formula	symmetry	system	functional	remark	result
(001)-oriented Au2GeBi2 surface	P-1, #2	9.0 Å film	HLE17	-	electronic density of states near the Fermi level (within about 0.2 eV) 0.444 states/eV per atom
(110)-oriented Zr2ScMg surface	P4mm, #99	11.1 Å film	HSE	-	electronic density of states near the Fermi level (within about 0.2 eV) 1.154 states/eV per atom
(100)-oriented IrV8 surface	I4/mmm, #139	13.3 Å film	r²SCAN+SOC	-	electronic density of states near the Fermi level (within about 0.2 eV) 1.091 states/eV per atom
(110)-oriented AlCuGe surface	F-43m, #216	8.1 Å film	LDA	-	electronic density of states near the Fermi level (within about 0.2 eV) 0.287 states/eV per atom
(010)-oriented AlZn2CaSi surface	Imm2, #44	12.3 Å film	r²SCAN+D3(BJ)	doubtful	electronic density of states near the Fermi level (within about 0.2 eV) 0.293 states/eV per atom
(11-20)-oriented Ni2CoRu surface	R-3m, #166	5.1 Å film	HSE	-	electronic density of states near the Fermi level (within about 0.2 eV) 0.299 states/eV per atom; spin polarisation of the electronic states near the Fermi level -8.34 %; max. atomic spin moment ms 2.261 μ_B
In7Mg2	P-31m, #162	-	r²SCAN	doubtful: the k-mesh, or the interpolation on it, may be too coarse	electronic density of states near the Fermi level (within about 0.2 eV) 0.264 states/eV per atom
Hf2Mo3Ge4	P21/c	(100) surface, 12.8 Å film	r²SCAN	-	electronic density of states near the Fermi level (within about 0.2 eV) 0.602 states/eV per atom
(10-10)-oriented NbTa2P3 surface	R32, #155	6.6 Å film	HSE	doubtful: the average over energy may be far from the value at the Fermi level itself, and can even change the other way	electronic density of states near the Fermi level (within about 0.2 eV) 0.151 states/eV per atom
(010)-oriented PbFrSb surface	C2/m, #12	9.2 Å film	GGA-PBEsol	-	electronic density of states near the Fermi level (within about 0.2 eV) 0.192 states/eV per atom
(010)-oriented Al2GaCuIr2Ti3 surface	Amm2, #38	18.6 Å film	HSE	-	electronic density of states near the Fermi level (within about 0.2 eV) 0.373 states/eV per atom
(110)-oriented MoV surface	Pm-3m, #221	6.4 Å film	LDA (VWN)	-	electronic density of states near the Fermi level (within about 0.2 eV) 1.305 states/eV per atom
phosphorus	P-3m1, #164	-	rev-vdW-DF2	-	electronic density of states near the Fermi level (within about 0.2 eV) 0.195 states/eV per atom; mean magnitude of the group velocity on the Fermi surface 6.679 10⁵ m/s
Mg6Ir2Ag	P-3m1	(10-10) surface, 7.9 Å film	r²SCAN+rVV10	doubtful	electronic density of states near the Fermi level (within about 0.2 eV) 0.404 states/eV per atom
(100)-oriented Au5Ta surface	C2/m, #12	11.9 Å film	SCAN+rVV10	-	electronic density of states near the Fermi level (within about 0.2 eV) 0.377 states/eV per atom
(110)-oriented PtRhScMg surface	F-43m, #216	4.5 Å film	HSE	-	electronic density of states near the Fermi level (within about 0.2 eV) 0.302 states/eV per atom
Ba4CaZn	P4/mmm	(110) surface, 8.7 Å film	r²SCAN	-	electronic density of states near the Fermi level (within about 0.2 eV) 1.354 states/eV per atom
BaMg5Ga2	Immm	(100) surface, 11.2 Å film	r²SCAN+SOC	-	electronic density of states near the Fermi level (within about 0.2 eV) 0.504 states/eV per atom
MgSc2Zn	Fm-3m	-	r²SCAN	-	electronic density of states near the Fermi level (within about 0.2 eV) 0.913 states/eV per atom; mean magnitude of the group velocity on the Fermi surface 2.728 10⁵ m/s
(10-10)-oriented PbZnYb surface	P6_3mc, #186	16.3 Å film	r²SCAN+rVV10	-	electronic density of states near the Fermi level (within about 0.2 eV) 2.302 states/eV per atom
Cu3Sr	-	(11-20) slab, about 10 Å thick, with Zn for the outermost Cu	r²SCAN	doubtful	electronic density of states near the Fermi level (within about 0.2 eV) 0.406 states/eV per atom
Y4ScCu5	P4/mmm	(110) surface, 9.6 Å film	HSE12	-	electronic density of states near the Fermi level (within about 0.2 eV) 0.689 states/eV per atom
(110)-oriented In4Rh5Mn surface	P4/mmm, #123	8.9 Å film	optB88-vdW	-	electronic density of states near the Fermi level (within about 0.2 eV) 0.686 states/eV per atom; spin polarisation of the electronic states near the Fermi level 14.87 %; max. atomic spin moment ms 3.941 μ_B
Ti3B4	Immm	-	GGA-PBEsol	-	electronic density of states near the Fermi level (within about 0.2 eV) 0.351 states/eV per atom
(001)-oriented V2NiS4 surface	C2/m, #12	10.4 Å film	AM05	-	electronic density of states near the Fermi level (within about 0.2 eV) 0.822 states/eV per atom
δ-Al3Ni2	P-3m1	(11-20) surface, 8.0 Å film	r²SCAN	doubtful	electronic density of states near the Fermi level (within about 0.2 eV) 0.438 states/eV per atom
(11-20)-oriented SnNb4C2S surface	P-6m2, #187	8.1 Å film	r²SCAN	-	electronic density of states near the Fermi level (within about 0.2 eV) 0.614 states/eV per atom
Mn2Hg5	P4/mbm	(100) surface, 4.9 Å film	LDA	-	electronic density of states near the Fermi level (within about 0.2 eV) 0.769 states/eV per atom; max. atomic spin moment ms 4.027 μ_B
YAuCuIn	-	(110) film, about 10 Å thick, with Pt for the outermost Au	MGGAC	doubtful	electronic density of states near the Fermi level (within about 0.2 eV) 0.557 states/eV per atom
UPt	R-3m	(11-20) surface, 7.1 Å film	GGA-PBEsol	-	electronic density of states near the Fermi level (within about 0.2 eV) 2.437 states/eV per atom; spin polarisation of the electronic states near the Fermi level 41.39 %; max. atomic spin moment ms 1.784 μ_B
(110)-oriented Al2GaCo3 surface	P4/mmm, #123	6.0 Å film	GGA-PBEsol	-	electronic density of states near the Fermi level (within about 0.2 eV) 0.933 states/eV per atom
(010)-oriented V2Ti3C5 surface	C2/m, #12	8.4 Å film	r²SCAN+rVV10	-	electronic density of states near the Fermi level (within about 0.2 eV) 0.256 states/eV per atom